First-principles data

Q: What does rev-vdW-DF2 give for RuO(dmpd) adsorbed on Ru(0001) (dmpd: 2,4-dimethylpentadienyl)?
A: The total net Bader charge summed over the adsorbate atoms is -0.85 e, the work function change upon adsorption at one adsorbate per 1.02 nm² is -1.11 eV and the wavenumber of the stiffest harmonic adsorbate mode is 3053 cm^-1.

Q: What does rev-vdW-DF2 give for MoCl on Mo(110) with 5.3 preadsorbed C atoms per nm² (slab cell with a surface area of 1.12 nm²) (remark: the surface itself rearranges; the layer rearranges into a higher form than its reference, and a lower one may exist; the layer has a lower arrangement that the search missed)?
A: The total net Bader charge summed over the adsorbate atoms is 0.40 e, the ΔWF on adsorption is -0.39 eV and the wavenumber of the stiffest harmonic adsorbate mode is 317 cm^-1.

Task: estimate the r²SCAN+rVV10 result for AlMe adsorbed on hydroxylated α-Al2O3(0001), with 15.3 bridging OH per nm² (coverage 0.73 × 10¹⁴ cm⁻², molecular state) (remark: at best metastable, as a reacted form is lower in r2SCAN+rVV10; a bond of the surface opens).
Answer: q_ads (Bader, net) 0.32 e and change in vacuum level on adsorption 1.38 eV

Q: What does rev-vdW-DF2 give for atomic H adsorbed on Ir(111) precovered with 5.8 CO per nm² (1.03 nm² cell)?
A: The total net Bader charge summed over the adsorbate atoms is -0.07 e, the ΔWF on adsorption is 0.00 eV and the wavenumber of the stiffest harmonic adsorbate mode is 2104 cm^-1.

Task: estimate the r²SCAN+rVV10 result for adsorbed SiCl4 on fluorinated monoclinic-phase HfO2(001) with a bridging F density of 7.6 nm⁻² (coverage 0.95 × 10¹⁴ cm⁻², molecular state) (remark: one of several forms of this termination; the surface is metastable, as it has a lower form; at best metastable, as a reacted form is lower in r2SCAN+rVV10).
Answer: q_ads (Bader, net) 0.04 e and change in vacuum level on adsorption -0.41 eV

Task: estimate the rev-vdW-DF2 result for CH3C(O)CH2O adsorbed on the Cu(111) surface.
Answer: total net Bader charge summed over the adsorbate atoms -0.59 e, work function change upon adsorption at one adsorbate per 0.9 nm² -1.51 eV and wavenumber of the stiffest harmonic adsorbate mode 3050 cm^-1

Q: What does r²SCAN+rVV10 give for Zn(iPr)2 adsorbed on α-cristobalite SiO2(101) with 4.9 single silanols per nm² (coverage 0.61 × 10¹⁴ cm⁻², molecular state)?
A: The q_ads (Bader, net) is 0.02 e and the change in vacuum level on adsorption is -0.05 eV.

Q: What does rev-vdW-DF2 give for SiH adsorbed on the Rh(211) surface?
A: The total net Bader charge summed over the adsorbate atoms is 0.65 e, the work function change upon adsorption at one adsorbate per 1.07 nm² is -0.01 eV and the wavenumber of the stiffest harmonic adsorbate mode is 2058 cm^-1.